Simulation summary

## ZrNbN (space group P4/nmm), (101) surface, 9.1 Å film
optB86b-vdW results
work function: 4.06 eV

## Cr-Pd-Ni compound Cr2Pd6Ni (space group Fmmm), (010) surface, 11.1 Å film
HSE06 hybrid DFT results
remark: not the ground state; doubtful
work function: 4.68 eV

## Ti3InN (titanium indium nitride) (space group C2/m), (100) surface, 13.3 Å film
DFT (PBEsol) results
work function: 3.95 eV

## Y-Sc-Rh-Pt compound YScRhPt (space group P4mm), (110) surface, 7.0 Å film
EV93 results
work function: 3.13 eV